{"formula": "LaBiScAlO6", "sg": "R3", "xc": "DFT (PBEsol)", "atomic volume [A^3/atom]": 12.0}
{"formula": "AlBa2", "sg": "I4/mmm", "xc": "HSE06 hybrid DFT", "bulk modulus K [GPa]": 14}
{"formula": "Co9TiTa2", "sg": "P-3m1", "case": "-3% biaxial strain in the (0001) plane", "xc": "r2SCAN meta-GGA", "density of electronic states g(E) within roughly 0.4 eV on either side of the Fermi level [states/eV per atom]": 0.846, "strain energy [meV per atom]": 41.14, "direction-averaged in-plane stress σip (positive for tension) [GPa]": -20.41}
{"formula": "WSc2N4", "sg": "Fddd", "xc": "evGW@r2SCAN", "computed Eg [eV]": 1.90}